Simulation summary

[DFT-PBEsol] HfNbC (Pmn2_1), dilute Co dopant: E_sol(Co) = 1.81 eV, solution energy of Co at the solubility limit = 2.37 eV, ΔV per Co atom = 7.1 Å³
[DFT-r2SCAN] Ru5Rh (Cm), dilute Co dopant: E_sol(Co) = 0.51 eV, solution energy of Co at the solubility limit = 0.54 eV, ΔV per Co atom = -2.0 Å³
[DFT-r2SCAN] Y2CuGe3 (Fmmm), dilute Co dopant: E_sol(Co) = -0.18 eV, solution energy of Co at the solubility limit = 0.44 eV, ΔV per Co atom = -0.8 Å³
[DFT-r2SCAN] Ta5Ru6Rh (Immm), dilute Co solute: E_sol(Co) = 0.01 eV, solution energy of Co at the solubility limit = 0.01 eV, ΔV per Co atom = -1.2 Å³
[DFT-r2SCAN] Ti2TaC3 (Pnma), dilute Co dopant: E_sol(Co) = 2.56 eV, solution energy of Co at the solubility limit = 2.56 eV, ΔV per Co atom = -2.9 Å³